1. InP (F-43m), interstitial Cu at the P core of the perfect 60° dislocation, Burgers vector 1/2⟨110⟩, line along ⟨110⟩, glide plane (111), core structure: glide set, with a 5/7 ring and a single period, one defect per 16.7 Å of line: DFT (r2SCAN) shortest bond length of Cu at the dislocation core in the +1 charge state 2.20 Å, Löwdin atomic charge of Cu at the dislocation core (defect charge state +1) 0.74 e, core-centre distance of the minimum-energy site, charge +1 0.9 Å, ΔV/V (Voronoi) of its most favorable site in the clean core (q = +1) -2.6 %
2. cubic germanium (Fd-3m), Cu substituting for Ge at an undissociated screw dislocation, Burgers vector 1/2⟨110⟩, line along ⟨110⟩, core structure: glide set, reconstructed with a double period, one defect per 16.1 Å of line: DFT (r2SCAN) d_min(Cu–X) in bulk, X = any neighboring atom, charge state -2 2.30 Å, Lowdin charge of Cu, bulk defect in charge state -2 0.80 e, Hirshfeld moment on the Cu atom in the bulk crystal (q = -2) 0.14 Bohr magnetons